Calculated properties

According to r2SCAN+rVV10//rev-vdW-DF2, the reaction MoCp(CO)2(NO)* → MoCp(CO)(NO)* + CO* on Mo(110) precovered with 11.4 H per nm² (slab cell with a surface area of 1.75 nm²) (remark: the same calculation in rev-vdW-DF2 missed its lab check on clean surfaces' barriers; an adsorbed state may be short-lived; the barrier may be too high, as the path starts above the reactants' lowest state) has an energy barrier for the surface reaction from the adsorbed initial state of 1.23 eV. According to r2SCAN+rVV10//rev-vdW-DF2, the elementary step CH<sub>3</sub>CO* + * → CH<sub>3</sub>* + CO* on Ru(10-15) (remark: the same calculation in rev-vdW-DF2 missed its lab check) has an energy barrier for the surface reaction from the adsorbed initial state of 0.70 eV.